Calculated properties

Calculations on the (100) surface plane of MoCo2Ni (I-4m2) (7.1 Å thick film) with DFT-PBEsol yield a γ_surf of 3.13 J/m².